Simulation summary

orthorhombic Ti₂CaN₃ (Pmmn, No. 59) | r2SCAN | volume 11.7 Å³/atom